First-principles data

| formula | space group | case | theory | result |
|---|---|---|---|---|
| tetragonal MgZnO₂ | P4̄2₁m | neutral magnesium vacancy defect (v_Mg) (site 2 of 2), calculated in a cell of 32 atoms | hybrid DFT (HSE06) | calculated energy gap between occupied and unoccupied states 1.668 eV; net spin magnetic moment per cell 2 μB; largest atomic spin magnetic moment 0.473 μB |
| orthorhombic LiH₂AsOF₆ | Imma | manganese dopant on a lithium site (Mn_Li), 1 of 4 replaced | DD-RSH-CAM | calculated energy gap between occupied and unoccupied states 5.510 eV; net spin magnetic moment per cell 4 μB; largest atomic spin magnetic moment 4.498 μB |
| orthorhombic In₅GaP₅As | Pmm2 | neutral phosphorus vacancy defect (v_P) (site 4 of 5), calculated in a cell of 24 atoms | hybrid DFT (HSE06) | calculated energy gap between occupied and unoccupied states 0.000 eV |
| triclinic Ga₇P₂As₃Sb₂ | P1 | neutral antimony vacancy defect (v_Sb) (site 1 of 2), calculated in a cell of 28 atoms | DFT (r2SCAN) | calculated energy gap between occupied and unoccupied states 0.000 eV |
| orthorhombic CrAs₂ | Pnn2 | - | hybrid DFT (HSE06) | calculated energy gap between occupied and unoccupied states 0.000 eV; largest atomic spin magnetic moment 3.005 μB |
| monoclinic Cd₅Hg₃Te₈ | Cm | aluminum dopant on a mercury site (Al_Hg) (site 3 of 3), 1 of 9 replaced | hybrid DFT (HSE06) | calculated energy gap between occupied and unoccupied states 0.000 eV |
| Nb2Ru3Sn2 | R3m | - | DFT (PBEsol) | calculated energy gap between occupied and unoccupied states 0.053 eV |
| monoclinic Ga2S3 | Cc | Re substituting for Ga (site 2 of 2), 1 in 12 | DFT (PBEsol) | calculated energy gap between occupied and unoccupied states 0.549 eV |